First-principles data

monoclinic Mo4 Re1 S8 Se2 in No. 8 by HSE06+D3(BJ) (remark: doubtful: it includes the strain energy of another functional's geometry) → formation energy from the elements -0.86 eV per atom
hexagonal C2 N2 Nb1 Zr3 in No. 187 by HSE → computed energy band gap 0.00 eV
cubic Ir1 Ti1 V2(110) in No. 216, 6.4 Å slab by HSE → WF 4.64 eV
beta-cristobalite silica in No. 122, neutral V(Si) center, supercell of 24 atoms by GGA-PBEsol → avg. 1NN radial relaxation around the defect (+ outward, − inward) -0.086 Å, maximum host-atom displacement 0.297 Å
zinc-blende BePo in F-43m, (110) surface, 12.3 Å film by r²SCAN → VBM depth below vacuum 4.93 eV
monoclinic Se10 Ta1 V3 in No. 6 by r2SCAN+D3(BJ) → volume 29.3 A^3/atom
orthorhombic Ge5 Pb1 Se5 Sn1 Te2 in No. 44 by r²SCAN (remark: doubtful: the gap is so narrow that the bands may be inverted) → electron effective mass m* 0.17 m0
Ca2Ru2O7 in I41/amd by AM05 → electronic DOS in a window of about ±0.4 eV centered on the Fermi energy 0.678 states/eV per atom
trigonal As2 Ga3 Sb1(10-10) in No. 157, 6.2 Å slab by rSCAN → VBM depth below vacuum 5.47 eV
tetragonal Nb1 Ni1 Si2 in No. 129 by GGA-PBEsol (remark: without LO-TO splitting) → top zone-centre optical mode 394 1/cm
monoclinic Lu1 O4 Y1(010) in No. 8, 3.6 Å slab by HSEsol+SOC → E_vac − E_CBM 1.64 eV
FePt2Ni6 in C2/m by GGA-PBEsol → volume 11.6 A^3/atom
tetragonal P1 Pt5 Sc1 in No. 123, neutral Pt(Sc) center, relative to the pure elements, supercell of 28 atoms by GGA-PBEsol → defect formation energy 5.23 eV
tetragonal Ag1 Au1 In1 Pd1(100) in No. 119, 8.3 Å slab by r2SCAN+SOC → WF 4.44 eV
orthorhombic Cr1 V5(100) in No. 65, 4.1 Å slab by r²SCAN → electronic DOS in a window of about ±0.2 eV centered on the Fermi energy 1.483 states/eV per atom
tetragonal B2 Cu2 O6 Sr1 in No. 140, neutral F(i) center, supercell of 44 atoms by HISS (remark: not the ground state) → computed gap between the highest occupied and lowest unoccupied levels 0.663 eV, total spin moment per cell 7 μB, highest spin magnetic moment among all atomic sites 0.804 μB
tetragonal Ag1 As1 Na2 S4 in No. 82 by HSE → computed lowest direct bandgap 2.386 eV
tetragonal Co4 Fe1 Ga5 in No. 123 by WC → electronic DOS in a window of about ±0.2 eV centered on the Fermi energy 0.585 states/eV per atom, spin polarization around the Fermi energy -7.80 %, highest spin magnetic moment among all atomic sites 0.130 μB
orthorhombic Ga3 In4 Sb7 in No. 44, Al(In) center (site 1 of 4), on 1 of 8 sublattice sites by BEEF-vdW → computed gap between the highest occupied and lowest unoccupied levels 0.000 eV
tetragonal Al3 Mn4 Ta1 in No. 123 by HISS → electronic DOS in a window of about ±0.2 eV centered on the Fermi energy 0.296 states/eV per atom, spin polarization around the Fermi energy -17.62 %, highest spin magnetic moment among all atomic sites 3.989 μB
hexagonal Al1 Cu6 Zn1 in No. 187, neutral Zn(Cu) center (site 2 of 2), supercell of 24 atoms by r²SCAN → avg. 1NN radial relaxation around the defect (+ outward, − inward) 0.017 Å, maximum host-atom displacement 0.055 Å
orthorhombic Pt2 V3 in No. 69 by r²SCAN → electronic DOS in a window of about ±0.4 eV centered on the Fermi energy 0.812 states/eV per atom
rhombohedral Bi2 Pt1 Se1(11-20) in No. 166, 4.0 Å slab by HSE (remark: doubtful: it includes the strain energy of another functional's geometry) → surface energy per unit area 0.25 J/m2
monoclinic F2 Ni1 S2 Se4 in No. 8 by rev-vdW-DF2 (remark: doubtful) → computed energy band gap 0.53 eV
rhombohedral As4 Ga4 In1 N1(11-20) in No. 160, 5.9 Å slab by HSE (remark: doubtful: it includes the strain energy of another functional's geometry) → surface energy per unit area 0.68 J/m2
monoclinic Cu3 Ge2 Sr1(110) in No. 12, 11.6 Å slab by r2SCAN+D3(BJ)-ATM (remark: doubtful: it includes the strain energy of another functional's geometry) → surface energy per unit area 1.28 J/m2
Cu2Sn in P4/nmm, Ga substituting for Sn, 1 in 8 by PET-OMAD-S (machine-learned potential) → substitutional energy 0.14 eV
cubic Hf1 Po1 in No. 225 by HSE → electronic DOS in a window of about ±0.2 eV centered on the Fermi energy 0.911 states/eV per atom, ⟨v_F⟩ 6.131 10⁵ m/s
monoclinic Mn1 S4 Sc2 in No. 12, Cu(Mn) center, on 1 of 4 sublattice sites by PBEsol+DMFT → highest long-lived on-site d-electron moment in the paramagnetic (PM) phase 4.688 μB, largest instantaneous d-shell magnetic moment 4.722 μB
tetragonal Ir1 Ni4 in No. 87 by GGA-PBEsol → compression modulus 252 GPa
tetragonal Al3 Cu1 Pt4 Sr2 in No. 115, Ni(Cu) center, on 1 of 4 sublattice sites by OFR2 → electronic DOS in a window of about ±0.4 eV centered on the Fermi energy 0.490 states/eV per atom
Mn2Fe4PdPtCo4 in C2/m by MACE-MPA-0 (machine-learned potential) → VRH shear modulus G 45.97 GPa, isotropic Young's modulus in the Voigt–Reuss–Hill (VRH) scheme 126.9 GPa, maximum zone-centre phonon frequency ω_max of the modelled cell 279.6 1/cm, Voigt-Reuss-Hill Poisson ratio ν_VRH 0.380, longitudinal sound speed in the polycrystalline material 5.009 km s⁻¹, S-wave velocity of the polycrystalline material 2.205 km s⁻¹